Computed values

[r2SCAN meta-GGA] chalcopyrite beryllium silicon nitride, temperature: 300: r2SCAN-BTE phonon thermal conductivity at 300 K, maximised over all directions = 204.60 W/m-K, average lattice thermal conductivity κ_L at 300 K without isotope scattering (Boltzmann transport equation, r2SCAN) = 187.08 W/m-K, four-phonon contribution to the total scattering rate of heat-carrying phonons at 300 K (BTE, r2SCAN) = 2.2 %, MFP below which phonons contribute 50% of κ_lat at 300 K (r²SCAN, BTE) = 178.8 nm, phononic thermal conductivity κ_ph parallel to the crystallographic a axis at 300 K from the BTE at the r2SCAN level = 166.25 W/m-K, phonon thermal conductivity along b at 300 K from r²SCAN Boltzmann transport calculations = 166.25 W/m-K
[DFT (PBEsol)] B4 Ca1 Re4 (P4₂/n, No. 86): mass density = 12.08 g/cm³, decomposition energy (negative if stable) = 30 meV atom⁻¹, D(E_F) = 0.45 per eV per atom
[r2SCAN meta-GGA] B6 Nb5 Ni2 Tc1 (101̄) (Cm, No. 8), treated as non-magnetic: surface energy γ = 3.54 J m-2
[r2SCAN meta-GGA] NaLuF₄ (sodium lutetium fluoride) (P3, No. 143): heat of formation = -3.95 eV atom⁻¹
[phonons alone in r²SCAN, at 300 K] ScGa2Al (P4/mmm), spin-orbit: if heavy: resistivity due to electron-phonon scattering at 300 K = 10.54 uOhm cm, electron mean free path λ at 300 K (r2SCAN, with any SOC correction) = 11.7 nm
[Meep, on r²SCAN with the gap of HSE06] Ca1 Na1 O6 Ta1 Ti1 (P2₁, No. 4): efficiency of one zone of a flat lens at a wavelength of 365 nm = 77 %
[r2SCAN meta-GGA] B6 Be2 Ni4 Y3 (Pmmm, No. 47): net magnetization = 0.00 Bohr magnetons per atom
[r2SCAN meta-GGA] Au1 K2 (Fm3̄m, No. 225): mean atomic volume = 41.6 Å^3/atom
[r²SCAN+rVV10] Mn1 O8 P1 Tb2 (I4̄m2, No. 119): mass density = 5.87 g/cm³, decomposition energy (negative if stable) = 45 meV atom⁻¹
[r²SCAN+rVV10] Sr5Zr2Ti2NbN10 (P4), wavelength: 1550, thickness: 10: minimum plasma energy over polarizations = 0.99 eV, principal plasma energy ratio ħω_p,mid/ħω_p,max = 1, transparency bandwidth above the lowest plasmon energy = 1.75 eV, reflectivity at 1550 nm = 50 %, plasmonic quality factor −ε_1/ε_2 at 1550 nm = 0.29, CIE 1976 lightness (L*) = 52
[r2SCAN meta-GGA] orthorhombic digallium triselenide: calculated Kane parameter E_p for the transition across the lowest direct bandgap = 1.39 eV
[r2SCAN meta-GGA] In3 Ni1 Rh1 Ru1 Zr3 (P6̄, No. 174): net magnetization = 0.00 Bohr magnetons per atom
[Boltzmann equation in PET-MAD, on a structure that the potential relaxed and DFT didn't] Mg2Mo3O8 (P63mc), temperature: 300: orientationally averaged κ_ph at T = 300 K from the BTE with MLIP force constants = 16.21 W/m-K, lattice thermal conductivity (LTC) along the highest-LTC direction, MLFF-based BTE, 300 K = 19.61 W/m-K, lowest principal lattice thermal conductivity (LTC) at 300 K from a phonon BTE calculation with a machine learning potential (MLP) = 9.42 W/m-K, κ_ph anisotropy ratio (max/min, 300 K, MLFF + BTE) = 2.08, κ_L,avg (300 K, isotopically pure, BTE, MLIP) = 16.93 W/m-K, average fractional linewidth Γ/ω at T = 300 K from the phonon BTE with an ML potential = 1.00 %
[r²SCAN+D4] TiSe2 (P63/mmc): mass density = 5.00 g/cm³, decomposition energy (negative if stable) = 135 meV atom⁻¹, D(E_F) = 0.08 per eV per atom; vs expt.: TiSe2 (hexagonal, P-3m1): density 5.26 g/cm³
[HSE06 hybrid DFT] Cu1 Hg2 In1 Te4 (I4̄2m, No. 121): mean atomic volume = 32.8 Å^3/atom
[phonons at Γ and the response to a field (r²SCAN)] Au1 In1 Sn1 Te4 (I4̄, No. 82), temperature: 900, bands: hse06, carriers: electrons, doping: 19: static dielectric constant ε_s (AMSET input) = 15.9, effective polar optical phonon energy = 16 meV
[phonons alone in PBEsol, at 300 K] Cd1 Pd1 (P4/mmm, No. 123): electron MFP at 300 K = 39.1 nm
[r²SCAN+rVV10] Ba(IO₃)₂ (barium iodate) (P2₁, No. 4): mass density = 4.97 g/cm³, E_coh = 3.58 eV atom⁻¹; vs expt.: Ba(IO3)2 (C2/c): density 5.23 g/cm³ (293 K)
[Boltzmann equation in r²SCAN, with Mn's mass set to 65.4] Mn1 O3 Zn2 (Cmc2₁, No. 36), temperature: 300, mass of: Mn, mass: 65.4 (remark: without scattering by spins): b-axis lattice thermal conductivity at 300 K (BTE, r2SCAN) with the atomic mass of one element changed = 15.59 W/m-K, r²SCAN Boltzmann transport lattice thermal conductivity κ_lat along c at 300 K with an artificial mass for one element = 20.56 W/m-K
[r²SCAN, from the optical spectrum] Ge4 Mo3 N9 (P6̄m2, No. 187): Drude plasma energy ħω_p = 2.10 eV
[Boltzmann equation in r²SCAN] Dy1 O6 Pb1 Sr1 Ta1 (P2₁/c, No. 14), temperature: 300: BTE-calculated mean phonon thermal conductivity κ_ph at 300 K using the r²SCAN functional = 1.40 W/m-K, smallest principal value of the lattice thermal conductivity tensor at 300 K from the Boltzmann transport equation with r²SCAN = 1.34 W/m-K, highest-to-lowest directional ratio of lattice thermal conductivity κ_l at 300 K obtained by solving the BTE with r2SCAN force constants = 1.10, average frequency-normalised phonon broadening at 300 K at the r2SCAN level = 5.1 %, r2SCAN coherence fraction κ_C/(κ_P + κ_C) at 300 K = 43 %
[r2SCAN meta-GGA] Pt1 Sb2 Sr4 (112) (I4̄2d, No. 122): surface energy γ = 0.57 J m-2
[r2SCAN meta-GGA] pyrochlore gadolinium titanate: min ω_opt(Γ) = 9 cm^-1
[HSE06 hybrid DFT] Br3 Cs1 I1 Sc1 (P2₁/c, No. 14): heat of formation = -1.87 eV atom⁻¹
[r2SCAN meta-GGA] B2 Ga2 Ge1 O8 (P2₁/c, No. 14): mean atomic volume = 9.0 Å^3/atom
[r2SCAN meta-GGA] Dy2Ni2Sb (P4/mbm) (remark: 4f moments left out): net magnetization = 0.00 Bohr magnetons per atom
[r²SCAN, at 300 K with vibrations] Co1 Fe4 Ga2 (R3̄m, No. 166): phonon-corrected volume V at 300 K from the r2SCAN meta-GGA = 12.31 Å^3/atom
[r²SCAN+U] Co1 K1 Ni2 O6 (P1, No. 1): G = 42 GPa, tensile modulus = 106 GPa
[DFT (PBEsol)] NbV2 (Fd-3m): heat of formation = -0.04 eV atom⁻¹
[strained cells' stresses (r²SCAN)] Ga2 Se5 (Pnn2, No. 34), temperature: 900, bands: hse06, carriers: holes, doping: 19: longitudinal elastic modulus (AMSET input) = 46 GPa
[DFT-LDA] orthorhombic dimolybdenum carbide (111): work function φ = 4.25 eV; vs expt.: Mo2C (phase not stated): work function 4.74 eV
[r2SCAN meta-GGA] Ba1 Ge1 Sn1 (100) (Pnma, No. 62): surface energy γ = 0.44 J m-2